Calculated properties

1. Ta(NMe2)5 adsorbed on Ge(100)-(2×1), with one OH and one H on each dimer, and every OH on the same side of the row, adsorbed as the whole molecule, 0.78 per square nanometre: ωB97M-V//r2SCAN+rVV10 (remark: not checked against measurements; at best metastable, as a reacted form is lower in r2SCAN+rVV10) adsorption energy, negative when adsorption is favourable -1.17 eV
2. perovskite SrHfO₃ with 1 Sr replaced by Zn in a supercell of 8 formula units, stress-free, space group Pm, pseudocubic axes a ≤ b ≤ c: LDA (remark: the same calculation in PBEsol on the r2SCAN+rVV10 structure missed its lab check) high-frequency dielectric constant along a 4.54, high-frequency relative permittivity ε∞ in the b direction 4.46, optical dielectric constant along the c axis 4.44
3. BSG dielectric containing four boron atoms per 15 silicon atoms (represented by Si₃₀B₈O₇₂), one H2O molecule, at one cell's bottleneck, in a ring of 6 Si, 2 B and 8 O atoms, centred 2.18 Å from the nearest atom of the undisturbed glass, closest contact H to O 1.62 Å: transition-state theory on r2SCAN+rVV10 (remark: not checked against measurements; the glass is a bond-switching model; may hold only below about 10^5 Pa; uncertain by an order of magnitude or more; a real film may be far more permeable) decimal logarithm of the permeability P (mol m⁻¹ s⁻¹ Pa⁻¹) of that simulation cell in the dilute-gas limit at 25 °C -23.4
4. glassy CaMgSi₂O₆, one H2O molecule, at one cell's bottleneck, in a ring of 4 Ca, 1 Si and 5 O atoms, centred 1.83 Å from the nearest atom of the undisturbed glass, closest contact H to O 1.47 Å: r2SCAN on r2SCAN+rVV10 geometries (remark: not checked against measurements; a learned potential made the glass; bonds of the glass change; for the intact gas, which may also react with the glass) activation energy of permeability (peak of the lowest-barrier path across the glass, gas-phase reference) 0.51 eV, diffusion barrier (highest point on the lowest-barrier path through the glass, relative to the lowest-energy site) 1.34 eV
5. β-Ga₂O₃ [#12], Zn_Ga–Liᵢ pair, most stable configuration of each charge state: r2SCAN (remark: the supercell may bias an open shell's anisotropy; not checked against measurements) lowest diagonal component of the elastic dipole tensor in its principal axes, for charge state +1 and a Fermi level at the valence band edge (positive if it swells the crystal) 1.9 eV, middle of the three eigenvalues of the elastic dipole P, charge state q = +1, Fermi level pinned at the VBM, P > 0 for expansion 8.3 eV, maximum eigenvalue of the elastic dipole tensor Pij for q = +1 and EF = E_VBM (positive = expansive) 15.4 eV
6. rutile GeO₂, V_Ge defect, total magnetic moment 1 μB for q = -3 and 0 μB for q = -4: HISS (remark: this method missed its lab check) (3-/4-) transition level above the valence band 2.70 eV, (3-/4-) transition level below the conduction band 2.34 eV
7. RuAl [Pm-3m], N-N pair (interstitial N), CsCl type structure, 108-site supercell, 3.65 Å apart, sharing 1 host neighbour, each N beside 2 Al and 4 Ru: r2SCAN (remark: not checked against measurements) Eb (positive if bound) -0.100 eV
8. bare InAs(110), reaction H2S → SH* + H* (dissociative adsorption), 1.57 nm² cell: ωB97M-V//r2SCAN+rVV10 (remark: r2SCAN+rVV10 missed its lab check on barriers) Ea (relative to the adsorbed state) 0.95 eV, ETS relative to separated reactants 0.22 eV, reverse activation energy from an intermediate 0.46 eV
9. exchange reaction TiF₄(g) + GeH₄(g) → TiHF₃(g) + GeH₃F(g): transition-state theory with Eckart tunneling on ωB97M-V//ωB97X-D3(BJ) (remark: not checked against measurements) log10 of the ratio of reaction rate to collision rate at 100 °C in the high-pressure limit -22.4, log10 of the ratio of reaction rate to collision rate at 200 °C in the high-pressure limit -18.3, log10 of the ratio of reaction rate to collision rate at 300 °C in the high-pressure limit -15.6, log10 of the ratio of reaction rate to collision rate at 400 °C in the high-pressure limit -13.7
10. the intermediate in the aqueous oxidation of the Si-H bond of SiH(SiH3)2-H (a cluster model of silicon) by H2O2, 2 further explicit waters, etchant at 1 mol/L, multistep oxidation; at this point: adduct: ωB97M-V/SMD//B3LYP-D4 Wiberg bond index of the Si–H bond to the leaving group 0.77, IAO charge on the central Si atom 0.37 e, IAO-derived partial atomic charge on the H being displaced -0.27 e, Wiberg index of the Si–O bond just formed 0.29
11. AlSb (110) surface, otherwise clean, reaction AsH2C(CH3)3(g) + CH3* → AsHC(CH3)3* + CH4(g) (exchange with a surface group; the molecule's H atom bonds to the surface group's C atom, and the rest of the molecule stays on the surface) at a surface Al atom, adjacent Sb-H group, surface supercell of 1.61 nm²: HSE06-D3(BJ)//r2SCAN+rVV10 (remark: not checked against measurements) adsorption energy before reaction, E(adsorbed) − E(separated) -1.54 eV, overall reaction energy, from separated reactants to separated products -1.03 eV, reaction energy from separated reactants to adsorbed products, before desorption -1.31 eV, desorption energy of the gaseous product 0.29 eV
12. 4H-SiC, Cl_C–Ti_Si pair, 4H polytype, charge +2, spin 1/2, on the quasi-cubic site of C and the quasi-cubic site of Si, about Cs symmetry, nucleus: Cl with 3 Si at 2.28 to 2.31 Å and 1 Ti at 2.42 Å, part of the defect, 2.42 Å from the atom with the most spin: DD-PBE0 on HSE06 geometries (remark: rough, as it's sensitive to the k-mesh; the isotropic part lacks core polarization) isotropic hyperfine parameter A_iso of chlorine-35 -6.63 MHz, anisotropic ³⁵Cl hyperfine parameter b (A∥ = a + 2b) -0.35 MHz
13. ZrO₂ (polar orthorhombic Pca2₁) doped with In on 6.25% of the cation sublattice and charge-balanced by vacancies on 1.56% of O sites, (111) film, equibiaxial strain 0%, one SQS realization (Zr₃₀In₂O₆₃), lowest unconstrained path found for polarization switching in 32 f.u.: r2SCAN+rVV10 (remark: not checked against measurements) energy barrier for polarization reversal 28.5 meV per formula unit
14. Sb on Si's site near the interface of pseudomorphic Si0.75Ge0.25 on Si(001), 2.0 Å into the Si from interface 1, at a site bonded to 4 Si, Fermi level at the VBM of Si0.75Ge0.25, against rhombohedral Sb and Si: r2SCAN (remark: one site in one model; not checked against measurements) E_form(q = +1) 0.60 eV
15. adsorbed NH₂ on CoAl(110) (mixed Al/Co termination, AlCl precoverage 6.6 nm⁻²), A = 0.91 nm²: optB88-vdW//rev-vdW-DF2 (remark: the same calculation in rev-vdW-DF2 missed its lab check on clean surfaces) ΔE_form (ref. NH₃(g) and H₂(g)) -0.46 eV, change in adsorption energy relative to the clean surface (positive = weaker binding) 0.20 eV
16. Ti₂AlN [#194], fluorine diffusing interstitially: r2SCAN (remark: not checked against measurements) activation energy for migration in the (001) plane neglecting zero-point energy 1.19 eV, ZPE-corrected diffusion barrier in the (001) plane 1.18 eV